At the r2SCAN level, La_Zr–Ca_Zr in m-ZrO2 shows a binding energy Eb (Ca_Zr′′ + La_Zr′ -> (Ca_Zr-La_Zr)′′′, positive = bound) of -0.24 eV.
At the r2SCAN+U level, the (100) face of calcium titanium oxide (CaTi2O4) [Cmcm, #63] (outermost layer CaTi2O4, subsurface CaTi2O4) shows a surface energy of 1.74 J/m².
According to r2SCAN with HSE06 band edges, the Va_O defect in kyawthuite (BiSbO4) (8f site, fractional coordinates 0.1, 0.09, 0.96) (remark: further charges may be stable) has a no-phonon line energy for hole trapping by the defect in charge state 0 of 2.37 eV, a lattice reorganization energy λ (h⁺ capture, initial q = 0) of 1.28 eV, a mean phonon energy of the q → q + 1 hole-capture transition with q = 0 of 34 meV, a classical hole capture barrier (q = 0) of 0.23 eV, an emission peak energy for radiative hole capture in charge state 0 of 1.09 eV and a FWHM at 300 K of the luminescence from hole capture by a centre of charge 0 of 0.65 eV.
According to r2SCAN with HSE06 band edges, the Ta_i defect in wolframite-type TaGaO4 (remark: further charges may be stable) has a number of unpaired electrons (q = +5) of 0.00, a number of unpaired electrons (q = +4) of 1, a number of unpaired electrons (q = +2) of 1, a number of unpaired electrons (q = 0) of 1, a number of unpaired electrons (q = -1) of 0.00 and a number of unpaired electrons (q = -2) of 1.
According to r2SCAN+rVV10, the (0001) face of bismuth tin telluride (Bi6SnTe10) [R-3m, #166] (outermost layer Te, subsurface Bi, Te, Bi, Te, Te, Bi, Te and Sn) has a cleavage energy of 19.8 meV/Å^2 and a directionally averaged tensile surface stress of 0.2 N/m.
According to r2SCAN+rVV10, the (001) surface of Y6RuI10 [P-1] (ending in I over I and I, from the bulk band edges) has an ionization potential of 4.13 eV.
According to r2SCAN, the Va_Al^× defect in AlHf2C MAX phase (Al-rich conditions) has a formation enthalpy of 2.92 eV.
At the r2SCAN with HSE06 band edges level, the Sb_Sn defect in ordered BeSn0.5Ge0.5As2 [I-4, #82] (growth conditions giving the lowest defect formation energy) shows a formation energy for EF in the middle of the band gap of 0.78 eV.
At the HSE06 level, S_O–Ba_Hf in monoclinic HfO2 [P21/c, #14] (remark: the host may rearrange around Ba_Hf(0)) shows a binding energy Eb (Ba_Hf^× + S_O^•• -> (Ba_Hf-S_O)^••, positive = bound) of 3.60 eV.
According to r2SCAN with HSE06 band edges, the Fe_Li defect in LiSi2N3 [Cmc21, #36] has a (+/2+) level relative to the valence band maximum of 1.10 eV, a (+/2+) level's depth below the conduction band minimum of 5.40 eV, a (0/+) level relative to the valence band maximum of 3.79 eV, a (0/+) level's depth below the conduction band minimum of 2.72 eV, a (-/0) level relative to the valence band maximum of 4.84 eV and a (-/0) level's depth below the conduction band minimum of 1.66 eV.
At the r2SCAN level, the CuLaTeS(011) surface [P21/c, #14] (outermost layer Cu, subsurface Te) shows a surface energy of 0.57 J/m².
According to r2SCAN+rVV10 with HSE06 band edges, the Tm_Cd defect in rubidium cadmium chloride (RbCdCl3) [Pnma, #62] (remark: further charges may be stable; 4f levels left out) has a (0/+) level relative to the valence band maximum of 3.99 eV and a (0/+) level's depth below the conduction band minimum of 1.13 eV.